First-principles data

When CsVOBrCl3 in P1 is calculated with r2SCAN+D3(BJ)-ATM (remark: doubtful: it includes the strain energy of another functional's geometry), the energy of mixing from CsVOCl4 and CsVOBr4 in the C2 structure is 2.169 meV/atom.